## TaAs (tantalum monoarsenide) [I4_1md], freestanding 1.17 nm thick membrane with (001) surface orientation, made, asymmetric slab of 8 atomic layers, ordered H adlayer (8.4 atoms/nm²) on the Ta-terminated top surface
PBEsol on rescaled r2SCAN geometries results
remark: not checked against measurements
hydrogen adsorption energy ΔE_ads per adatom (referenced to ½ H2, negative if favorable, without zero-point correction): -1.11 eV